Simulation summary

half-Heusler ZrRuSb was studied in r2SCAN meta-GGA, where its phonon energy at 50% accumulation of the 77 K electrical resistivity equals 14 meV.
AlTi3N2 MAX phase was studied in r2SCAN meta-GGA, where its phonon energy at 50% accumulation of the 77 K electrical resistivity equals 26 meV.
Within PBEsol with spin–orbit coupling, rhombohedral ordered W0.25Mo0.75 [R-3m, #166] is found to have a phonon energy at 50% accumulation of the 77 K electrical resistivity of 22 meV.
BaPd [Cmcm] was studied in r2SCAN meta-GGA, where its phonon energy at 50% accumulation of the 77 K electrical resistivity equals 7.1 meV.
orthorhombic SrAg [Pnma, #62] was studied in r2SCAN meta-GGA, where its phonon energy at 50% accumulation of the 77 K electrical resistivity equals 8.8 meV.
Within r2SCAN meta-GGA, orthorhombic HfAsS [Immm, #71] is found to have a phonon energy at 50% accumulation of the 77 K electrical resistivity of 13 meV.
hexagonal LaPt5 [P6/mmm, #191] was studied in r2SCAN meta-GGA, where its phonon energy at 50% accumulation of the 77 K electrical resistivity equals 8.9 meV.
GaAl2C [P63/mmc] was studied in r2SCAN meta-GGA, where its phonon energy at 50% accumulation of the 77 K electrical resistivity equals 8.2 meV.
hexagonal La7Rh3 [P63mc, #186] was studied in r2SCAN meta-GGA, where its phonon energy at 50% accumulation of the 77 K electrical resistivity equals 6.9 meV.
Within r2SCAN meta-GGA, orthorhombic NbMoNi6 [Pmm2, #25] is found to have a phonon energy at 50% accumulation of the 77 K electrical resistivity of 20 meV.
cubic Li2CdSn [Fm-3m, #225] was studied in r2SCAN meta-GGA, where its phonon energy at 50% accumulation of the 77 K electrical resistivity equals 4.8 meV.
YbMgGa4 [P-6m2] was studied in PBEsol with spin–orbit coupling, where its phonon energy at 50% accumulation of the 77 K electrical resistivity equals 12 meV.
Within r2SCAN meta-GGA, hexagonal zirconium monophosphide is found to have a phonon energy at 50% accumulation of the 77 K electrical resistivity of 19 meV.
Within r2SCAN meta-GGA, hexagonal MoIr3 [P63/mmc, #194] is found to have a phonon energy at 50% accumulation of the 77 K electrical resistivity of 18 meV.
Within r2SCAN meta-GGA, rhombohedral Ti4C3N [R-3m, #166] is found to have a phonon energy at 50% accumulation of the 77 K electrical resistivity of 26 meV.
tetragonal Hf2PdSb3 [P-4m2, #115] was studied in r2SCAN meta-GGA, where its phonon energy at 50% accumulation of the 77 K electrical resistivity equals 10 meV.